Calculated properties

## Cs2AuCl in No. 123
DFT-HSE06 results
formation energy: -1.1 eV per atom

## KAgSnCl6 in No. 149
DFT (LDA) results
formation energy: -1.2 eV per atom

## Ti6InSb2 in No. 189
r²SCAN-L results
remark: doubtful: it includes the strain energy of another functional's geometry
formation energy: -0.3 eV per atom

## Ti2GaC in No. 160
LAK results
remark: doubtful: it includes the strain energy of another functional's geometry
formation energy: -0.8 eV per atom